Task: estimate the r²SCAN result for trigonal gallium aluminum indium nitride Ga3AlIn2N6 (space group P31m, no. 157).
Answer: Vickers hardness (empirical estimate) 13.73 GPa, longitudinal speed of sound in a polycrystal 6.986 km/s, transverse speed of sound in a polycrystal 3.864 km/s and elastic Debye temperature 552.3 K